Calculated properties

Crystal  Symmetry  Case  Method  Theoretical E<sub>g</sub> [eV]  measured
wurtzite ZnSe  P63mc  at 2 GPa  HSE06@PBE  2.57  ZnSe (wurtzite, P63mc) at ambient pressure: band gap 2.79 eV (300 K, direct, light polarized normal to c, photoconductivity)
CuAu-ordered InGaP<sub>2</sub>  -  ε<sub>biax</sub> = +1.5% in the (001) plane  HSE06@PBE  1.69  unstrained Ga0.5In0.5P (alloy, F-43m): band gap 1.9 eV (298 K, direct, random alloy (disordered Ga/In))
RbKCl<sub>2</sub>  P4/mmm, no. 123  -  PBEsol  4.93  -
LiMgAs  F-43m  -  PBEsol+D3  1.45  -
cubic Mg<sub>2</sub>Si  -  -  HSE06+D3(BJ)  0.57  band gap 0.78 eV (antifluorite, indirect, extrapolated to 0 K, electrical measurements)
InAlSb<sub>2</sub>  P-4m2, no. 115  ε<sub>biax</sub> = -2.25% in the (001) plane  r2SCAN+D4  0.88  -
LiCoSe<sub>2</sub>  R-3m, no. 166  -  WC  0.34  -
graphite (C)  P63/mmc  +0.5% biaxial strain in the (0001) plane  LDA  0.00  unstrained C (graphite, P63/mmc): band gap 0.0 eV (0 K)